compound  symmetry  case  functional  remark  (+/0) donor level above the valence band [eV]  (+/0) donor level below the conduction band [eV]  (0/2-) transition level above the valence band [eV]  (0/2-) transition level below the conduction band [eV]
Si2ON2  Cmc21  P on N's site  HSE06  the host's gap may be too narrow  0.80  5.79  5.72  0.88